Simulation summary

According to AM05+U, the barium yttrium iron oxide Ba2YFe3O8 in #123 (remark: not the ground state) has a density of electronic states g(E) within roughly 0.4 eV on either side of the Fermi level of 0.075 states/eV per atom, a DOS spin polarization near EF of -53.77 % and a largest single-site spin moment (m_max) of 4.234 μ_B. Experiment gives it an ordered moment of 3.8 μB (for Fe, 10 K, neutron diffraction).
At the r2SCAN+D3(BJ) level, a neutral boron interstitial (B_{i}) in scandium indium hafnium nitride Sc3InHf2N6 in #6 (pure-element reservoirs, 24-atom supercell) (remark: doubtful: it includes the strain energy of another functional's geometry) shows a formation energy E_f of 4.55 eV.
At the GGA-PBEsol level, the (110) surface of CaAuZn3 in Cmcm (20.5 Å film) shows a γ_surf of 0.87 J/m^2.
According to HSE06 hybrid DFT, C1 Ge6 Si3 in #119 has a density of electronic states g(E) within roughly 0.4 eV on either side of the Fermi level of 0.018 states/eV per atom.
At the PBEsol+DMFT level, a neutral manganese antisite on the germanium site (MnGe) in Ba3 Ge2 Mn1 O8 in #164 (supercell of 28 atoms) shows a largest paramagnetic-state d-shell local moment at long times of 4.834 μ_B and a largest equal-time local magnetic moment of any d shell of 4.850 μ_B.
At the r2SCAN+rVV10 level, LaTa2Fe3 intermetallic in #123 shows a density of electronic states g(E) within roughly 0.2 eV on either side of the Fermi level of 0.693 states/eV per atom.
According to GGA-PBEsol, Fe3Co3Pt2Ni2 intermetallic in #99 has a density of electronic states g(E) within roughly 0.4 eV on either side of the Fermi level of 1.024 states/eV per atom, a DOS spin polarization near EF of -48.46 % and a largest single-site spin moment (m_max) of 2.792 μ_B.
According to GGA-PBEsol, the (110) surface plane of rubidium niobium sulfide RbNbS3 in #36 (slab thickness = 12.2 Å) has an EA of 4.25 eV.
At the TASK level, Zr2RuZn intermetallic in #123 shows a density of electronic states g(E) within roughly 0.2 eV on either side of the Fermi level of 0.377 states/eV per atom.
At the r2SCAN+D3(BJ) level, a neutral Cu vacancy in YCu4Ga8 in C2/m (26-atom cell) shows a density of electronic states g(E) within roughly 0.4 eV on either side of the Fermi level of 0.274 states/eV per atom.
According to SCAN+rVV10, Te substituting for S (site 2 of 3) in TiS3 in P21/m (1 in 24) has a substitution energy E_sub of 0.94 eV.
According to r2SCAN meta-GGA, the neutral tellurium vacancy (VTe) (site 1 of 3) in a sheet of Mo2 Se1 Te3 (pure-element reservoirs, 36-atom supercell) has a formation energy E_f of 2.53 eV.
At the r2SCAN meta-GGA level, niobium-site tin (SnNb) (site 2 of 4) in Nb6WIr intermetallic in #38 (with 8.33% tin) shows a density of electronic states g(E) within roughly 0.4 eV on either side of the Fermi level of 0.706 states/eV per atom.
According to GGA-PBEsol, a neutral platinum antisite on the iron site (PtFe) in TaFePt2 intermetallic in #123 (supercell of 32 atoms) has an average displacement of first-nearest-neighbor atoms away from the defect site of 0.047 Å and a largest host-atom relaxation distance of 0.070 Å.
According to HSE06 hybrid DFT, a neutral gold antisite on the silver site (AuAg) in Au5Ag2 intermetallic in #2 (supercell of 28 atoms) has a density of electronic states g(E) within roughly 0.4 eV on either side of the Fermi level of 0.230 states/eV per atom.
At the DFT-LDA level, vanadium-site tin (Sn_{V}) in tantalum vanadium oxide Ta2VO6 in #136 (1 of 4 replaced) (remark: not the ground state) shows a total spin magnetic moment of the cell of 9 μ_B and a largest single-site spin moment (m_max) of 2.366 μ_B.
According to GGA-PBEsol, a Cd4 Hg1 S4 Se1(11-20) slab in #160 (slab thickness = 4.2 Å) has an EA of 3.97 eV.
At the HSE06 hybrid DFT level, lithium-site platinum (PtLi) (site 3 of 3) in beta-lithium orthotantalate in #15 (1 of 12 replaced) shows a substitution energy E_sub of 6.49 eV.
According to GGA-PBEsol, CaMn2C2 in Fddd has a theoretical band gap of 0.00 eV.
At the r2SCAN+SOC level, the (100) surface plane of titanium palladium silicide Ti2PdSi2 in #127 (slab thickness = 12.4 Å) shows a work function Φ of 3.73 eV.
According to r2SCAN meta-GGA, the (110) surface plane of V2NiCu intermetallic in #123 (slab thickness = 3.5 Å) has a γ_surf of 2.51 J/m^2.
At the r2SCAN meta-GGA level, the magnesium tantalum niobium oxide Mg8TaNb3O18 in #143 shows a V/N of 10.7 A^3/atom.
According to GGA-PBEsol, a 2H-YCuO2(11-20) slab (slab thickness = 8.8 Å) has an EA of 1.80 eV.
At the HSE06 hybrid DFT level, the (100) surface plane of indium gallium phosphide In3Ga2P5 in #119 (slab thickness = 6.0 Å) shows an EA of 4.52 eV.